First-principles data

Formula, Space group, Method, Absorption edge at α = 10 μm⁻¹ [eV], Optical reflectance for 589 nm light [%], Real part of the complex refractive index at 589 nm, 589 nm extinction coefficient, Real part of the complex refractive index at 193 nm, 193 nm extinction coefficient
ZrSnSi2O8, I-4, HSE, 5.496, 10.39, 1.952, 0.000, 2.245, 0.295